Calculations on La8CoNiIr2 [Cmmm, No. 65] with r²SCAN yield a C_abs/V of a small sphere in water (400–700 nm) of 20 μm²/μm³ and a C_abs/V of a small sphere in water (700–1350 nm) of 4.5 μm²/μm³. With HSE06, we obtain for Fr3FeF6 [Fm-3m, No. 225] a computed smallest direct gap of 5.29 eV and a computed Eg (with SOC) of 5.19 eV. Calculations on Na4CaU3N8 [R-3m, No. 166] with r²SCAN yield an ab-plane hole mass of 1.1 m0. With r²SCAN, we obtain for CaRhIr [Imma] an interband imaginary permittivity ε″ at 3 eV of 10 and an interband imaginary permittivity ε″ at 5 eV of 5.4. With r²SCAN, we obtain for CrIr5 [P-62m] a mean Bader charge on chromium atoms of 1.10 e and a mean Bader charge on iridium atoms of -0.22 e. With r2SCAN+U, we obtain for Li4FeO4 [P-1, No. 2] a V/N of 9.8 Å3/atom. Calculations on LaW2B6 [Immm, No. 71] with r²SCAN yield an average QTAIM atomic volume of La of 18.1 Å³, an average QTAIM atomic volume of W of 12.9 Å³ and an average QTAIM atomic volume of B of 8.8 Å³. With r²SCAN, we obtain for SrHf15O31 [P1, No. 1] a NN Hf–O separation of 1.95 Å and a NN Sr–O separation of 2.26 Å.